Task: estimate the DFT-r2SCAN result for Ba₂YCu₃O₈ (P4/mmm) (under 4 GPa pressure).
Answer: lattice constant a 3.859 Å, lattice constant c 11.28 Å, density 6.742 g/cm³, mean distance to the nearest neighbour 2.089 Å, shortest distance from Y to its first shell of neighbours 2.376 Å and longest distance from Y to its first shell of neighbours 2.376 Å

Task: estimate the DFT-PBEsol result for NbSTe (P6₃mc) (remark: doubtful: it includes the strain energy of another functional's geometry).
Answer: formation energy -0.79 eV per atom

In the lab, CuSbSe2 (Pnma) shows a band gap of 1.09 eV (approximate value).
Task: estimate the DFT-PBE result for CuSbSe₂ (R3m).
Answer: theoretical band gap 0.00 eV

Task: estimate the DFT-PBEsol result for HfTiGe2 (Pmma) (-1.2% uniaxial strain along [001]) (remark: doubtful).
Answer: energy relative to the unstrained cell 0.861 meV/atom

Q: What does PET-OMat-S+D3(BJ) (machine-learned potential) give for In₄P₃As (Amm2)?
A: The volume is 26.3 Å³ per atom.

Q: What does DFT-r2SCAN give for VCoSi (F-43m) (under biaxial strain of -1% in the (001) plane) (remark: doubtful)?
A: The electron effective mass is 0.34 electron masses.

Task: estimate the DFT-PBEsol result for NiAgCu₂ (R-3m).
Answer: formation energy 0.12 eV per atom

Q: What does PW91 give for ZrTi₃O₈ (C222) (under biaxial strain of +1.6% in the (010) plane)?
A: The electron effective mass is 0.64 electron masses.

Task: estimate the DFT-PBE result for RuNiC (Fdd2).
Answer: magnetic moment 0.00 μB per atom

In the lab, WSe2 (P63/mmc) shows a density of 9 g/cm³ (hexagonal) and a = 3.282, c = 12.937 Å (2H).
Q: What does rev-vdW-DF2 give for 2H-WSe₂ (P6₃/mmc)?
A: The density is 9.178 g/cm³, the mean distance to the nearest neighbour is 2.546 Å, the lattice constant a is 3.302 Å, the lattice constant c is 13.10 Å and the mean distance from the Se site to its 3 nearest neighbours is 2.546 Å.

Task: estimate the DFT-PBEsol result for a freestanding sheet of BiSb₃Se₃Te₃ (biaxial strain ε_∥ = +2.4%).
Answer: electron effective mass 0.10 electron masses

Q: What does DFT-PBE give for Cu7Al2Ga2 (P-6m2) (+3% uniaxial strain along [1-100], other dimensions held)?
A: The mean distance to the nearest neighbour is 2.461 Å, the shortest distance from Ga to its first shell of neighbours is 2.440 Å and the longest distance from Ga to its first shell of neighbours is 2.922 Å.